DFT results

KAgUS3 in Cmcm, #63 by r2SCAN+rVV10 → ΔH<sub>f</sub> -1.39 eV per atom